DFT results

At the HSE06 level, InBN2 (P-6m2) (same cell size and shape as GaBN2) shows an average DOS within approximately ±0.2 eV of the Fermi level of 0.110 states/eV per atom. At the r2SCAN level, Hg5Se4Te (R3m) shows a volume per atom of 30.8 Å³ per atom. At the HISS level, Fe2Al3Sn (Fd-3m) shows a computed E_g of 0.00 eV. At the rVV10 level, C6Cl6 (P21/c) (remark: doubtful) shows a hole effective mass (harmonic mean over directions) of 1.790 m₀. According to r2SCAN, DyAuPd4 (F-43m) has a volume per atom of 17.3 Å³ per atom. At the PBEsol level, Sc2ZrTiCo4 (P4/mmm) (remark: without LO-TO splitting) shows a highest phonon wavenumber at q = 0 (without LO–TO splitting) of 308 1/cm. According to PBEsol, TiMnCo2 (P4/mmm) has a lowest Γ-point phonon frequency excluding acoustic modes (imaginary reported as negative) of 172.6 1/cm. At the WC level, BaCaCu4O6 (Pmm2) (remark: doubtful: it includes the strain energy of another functional's geometry) shows an E_f of -1.41 eV/atom.